amorphous InGaZnO4, O atom (neighbours Zn at 1.96 Å (which has 4 O), Ga at 2.03 Å (5 O), In at 2.13 Å (5 O), In at 2.29 Å (6 O); 2.71 Å from the defect) at an O vacancy (charge +2; the missing O was bonded to 1 In, 1 Ga and 2 Zn; nearest metals Zn at 2.2 Å, Zn at 2.4 Å, In at 2.4 Å, Ga at 3.0 Å and In at 3.6 Å) / HSE06 on r²SCAN geometries (remark: such values missed their lab check; a learned potential made the glass; includes a lasting rearrangement of the glass; the sign means little, as η is near 1) / nuclear quadrupole coupling constant C_Q of ¹⁷O: 2.00 MHz / electric field gradient asymmetry parameter: 0.95
non-crystalline In–Ga–Zn oxide with [In]:[Ga]:[Zn] = 2:1:1, O atom (bonded to 3 In and 1 Ga; 3.65 Å from the defect) at an O vacancy holding two H (charge 0; as two H on metals; the missing O was bonded to 3 In and 1 Zn; nearest metals In at 2.0 Å, In at 2.2 Å, In at 2.3 Å, Zn at 3.1 Å and Ga at 3.6 Å) / LAK on r²SCAN geometries (remark: such values missed their lab check; a learned potential made the glass) / nuclear quadrupole coupling constant C_Q of ¹⁷O: -1.05 MHz